First-principles data

At the r2SCAN with semicore states level, a Ga atom (bonded to 4 O at 1.82 to 1.86 Å) (the 3rd highest in coupling of 3 such) in a-InGaZnO (In:Ga:Zn = 1:1:2) (quenched structure 7, no defects) (remark: such values missed their lab check; a learned potential made the glass) shows a ⁷¹Ga QCC (C_Q) of -15.5 MHz. At the ωB97M-V/SMD//B3LYP-D4 level, the aqueous cleavage of the Si-N bond of Si(OPO(OH)2)(OH)2-NHSiH3 (a cluster model of nitride in phosphoric acid) by H3PO4 with H3O⁺ (explicit solvation by 3 extra waters, 1 molar etchant in preassociated form, associative channel) (remark: this method missed its lab check; ωB97M-V's Si-N barriers are far below those from measured etch rates) shows a free energy of activation ΔG_act (25 °C, max. rise from reactants or any prior minimum) of 28.6 kJ mol⁻¹ and a log10(k_Eyring/s⁻¹) per bond at 25 °C with 1 mol/L pre-associated etchant of 7.8.